DFT results

Within GGA-PBEsol, CaZrO3 in P4mm is found to have a computed VBM–CBM gap of 3.36 eV. Within GFN1-xTB (tight binding), trigonal Ge5C7 in P3m1 is found to have a frequency of the lowest Γ-point optical mode (negative values denote imaginary frequencies) of 41.95 cm⁻¹.